First-principles data

Calculations on gaseous La(SiH3)Cl2 (name: dichloro(silyl)lanthanum) with ωB97M-V//ωB97X-D3(BJ) (remark: not checked against measurements) yield a vertical ionization potential of 8.53 eV, an adiabatic ionization potential of 7.71 eV, a VEA of 1.33 eV, an adiabatic electron affinity (AEA) of 1.51 eV and a first VDE of the corresponding monoanion of 1.60 eV.
With DFT-r2SCAN, we obtain for an O atom (neighbours Ga at 1.92 Å (which has 4 O), Zn at 1.97 Å (4 O), In at 2.13 Å (5 O), Zn at 2.25 Å (5 O); 2.48 Å from the defect) at an O vacancy (charge 0; the missing O was bonded to 3 In and 1 Ga; nearest metals Ga at 1.8 Å, In at 2.0 Å, In at 2.3 Å, In at 2.6 Å and Ga at 3.6 Å) in amorphous InGaZnO4 (remark: such values missed their lab check; a learned potential made the glass; it may ionize in a larger cell) a ¹⁷O C_Q of 2.17 MHz and an EFG tensor asymmetry of 0.50.
Calculations on HF-induced Si–Si bond scission in the silicon model cluster Si(SiH₃)F₂–SiH₃ in the aqueous phase (6 further explicit waters, etchant at 1 mol/L, associative path) with r²SCAN-D4/SMD//B3LYP-D4 (remark: this method missed its lab check; B3LYP-D4 and ωB97M-V disagree, so the saddle may be misplaced) yield a Gibbs free energy of activation ΔG‡ at 25 °C for the greatest climb from the reactants or any previously reached minimum of 75.5 kJ/mol and a log10 of the Eyring rate constant per bond (s⁻¹) at 25 °C and 1 M etchant of -0.4.
With PBE0-D3(BJ)//ωB97X-D3(BJ), we obtain for gaseous MoOCl(OEt) (name: chloro(ethoxo)oxomolybdenum) (remark: the singlet is spin-contaminated, so the true gap may differ much) a ΔE_elec(singlet − triplet) of 0.23 eV.